First-principles data

formula	case	method	remark	result
amorphous Al2O3 film on amorphous InGa3Zn2O8	O atom (bonded to 1 O at 1.47 Å, 1 Al at 1.86 Å and 1 Ga at 1.97 Å; bonded to the added O; 0.8 Å into the amorphous InGa3Zn2O8 from the interface) at interstitial O (charge 0; 0.9 Å into the amorphous InGa3Zn2O8 from the interface) in a stack	HSE06 ΔSCF	atoms' shifts narrowly missed their lab check; one small model of the interface	O 1s core-level shift relative to the same atom in the defect-free structure 2.50 eV
hydroxyl-covered monoclinic ZrO2(-111) with a bridging OH density of 4.5 × 10¹⁴ cm⁻²	O atom (bonded to C, and to Zr of the surface) of intact adsorbed acetone, surface coverage 0.75 nm⁻²	PBEsol ΔSCF on r2SCAN+rVV10 geometries	not checked against measurements; a bond of the surface opens	core-level O 1s binding-energy shift (relative to O bonded to C in gaseous acetone) -2.50 eV
SiO2 on Si(001) (model 3)	O atom (bonded to 2 Si at 1.65 to 1.68 Å with an angle of 129°; 4.0 Å from the defect's centre; 0.1 Å into the Si from the interface) at a Si vacancy (charge -2; 3.4 Å into the Si from the interface) in a stack	HSE06 ΔSCF	atoms' shifts narrowly missed their lab check; one small model of the interface; includes this model's interface dipole	oxygen 1s binding energy minus its average over the interior of the amorphous SiO2 lacking the defect -2.46 eV
(101) surface of α-cristobalite SiO2 with a single-silanol density of 4.9 nm⁻²	O atom (in C5CrO5; bonded to C; accepting an H bond from O; one of 4 alike) of the adsorbed product of the step Cr(CO)6 → Cr(CO)5* + CO, surface coverage 0.61 nm⁻²	r2SCAN ΔSCF on r2SCAN+rVV10 geometries	not checked against measurements; the product may have lower forms	E_B(O 1s) − E_B(O 1s, O bonded to C in Cr(CO)6 gas) -1.08 eV; O 1s CLS in the initial-state approximation, relative to O bonded to C in isolated Cr(CO)6 molecules -0.38 eV; screening contribution to the O 1s binding energy shift with respect to O bound to C in gaseous Cr(CO)6 -0.70 eV
amorphous mixed oxide of indium, gallium and zinc in the atomic proportions 2:3:1	O atom (neighbours Ga at 1.81 Å (which has 4 O), In at 2.11 Å (6 O), In at 2.15 Å (5 O)), quenched structure 8, no defects	r2SCAN ΔSCF	not checked against measurements; a learned potential made the glass	O 1s BE shift vs. mean O BE of the defect-free film 0.11 eV
amorphous HfO2 film on amorphous Al2O3	O atom (bonded to 4 Hf at 2.06 to 2.51 Å; 2.6 Å from the defect's centre; 4.3 Å into the amorphous HfO2 from the interface) at an O vacancy (charge -2; spin moment 2 μB; 5.1 Å into the amorphous HfO2 from the interface) in a stack	r2SCAN ΔSCF on HSE06 geometries	atoms' shifts narrowly missed their lab check; one small model of the interface; the mean of any spin-split line; includes a wider rearrangement of the stack	O 1s core-level shift relative to the same atom in the defect-free structure -0.33 eV
amorphous In-Zn-O with In:Zn = 1:2	O atom (neighbours Zn at 1.93 Å (which has 3 O), Zn at 1.96 Å (4 O), Zn at 1.98 Å (4 O), In at 2.25 Å (6 O); 2.52 Å from the defect) at interstitial H (charge -1; as H on metal; nearest metals Zn at 1.9 Å, In at 1.9 Å, Zn at 1.9 Å, Zn at 3.2 Å and Zn at 3.2 Å)	HSE06 ΔSCF on r2SCAN geometries	not checked against measurements; a learned potential made the glass; usually not the lowest form at this charge; includes a lasting rearrangement of the glass; without the cell's charged background, about 0.2 eV higher per unit of positive charge	O 1s BE shift vs. mean O BE of the defect-free film -0.07 eV
amorphous In-Ga oxide (In:Ga = 2:1)	O atom (neighbours Ga at 1.85 Å (which has 4 O), In at 2.08 Å (5 O), In at 2.31 Å (5 O); 2.19 Å from the defect) at an O vacancy (charge +2; the missing O was bonded to 2 In and 2 Ga; nearest metals In at 2.1 Å, Ga at 2.2 Å, In at 2.2 Å, Ga at 2.5 Å and Ga at 3.7 Å)	r2SCAN ΔSCF	not checked against measurements; a learned potential made the glass; without the cell's charged background, about 0.2 eV higher per unit of positive charge	O 1s BE shift vs. mean O BE of the defect-free film 0.49 eV